Computed values

crystal & space group & case & theory & theoretical VBM–CBM gap [eV] \\
\hline
half-Heusler RhScTe & - & - & HSE06 hybrid DFT & 0.99 \\
BiHgRb & P6$_{3}$/mmc & - & r²SCAN+rVV10 & 0.00 \\
BeLi$_{2}$SiTe$_{4}$ & I$\bar{4}$ & start: r²SCAN & GW (G₀W₀@r²SCAN) & 2.74 \\
K2LaYO4 & C2/m & - & r2SCAN meta-GGA & 4.14 \\
LiMoN2H & P3m1 & - & HSE06 hybrid DFT & 0.37 \\
Zr3I2Br4 & Cm & start: r²SCAN & GW (G₀W₀@r²SCAN) & 1.09 \\
ZrSiS$_{4}$ & C2/m & - & HSE06 hybrid DFT & 1.90 \\
SbAsO$_{4}$ & I4$_{1}$/amd & - & HSE06 hybrid DFT & 3.80 \\
InMgPS & Pmn2$_{1}$ & - & HSE06 hybrid DFT & 1.88 \\
K$_{2}$BrCl$_{5}$ & R$\bar{3}$m & - & evGW0 & 5.33 \\
Sc$_{2}$Cs$_{3}$Cl$_{9}$ & R$\bar{3}$c & - & r²SCAN+rVV10 & 4.31 \\
LiRbIBr & Cmcm & - & DD-r²SCANH with spin-orbit coupling & 6.39 \\